First-principles data

Task: estimate the HSE06@PBE result for Li2PbHfSe4 in Pmm2 (at 1 GPa).
Answer: calculated direct band gap 1.252 eV

Q: What does DFT (PBEsol) give for ordered GaP0.5As0.5 in P3m1?
A: The mean atomic volume is 21 Å3/atom.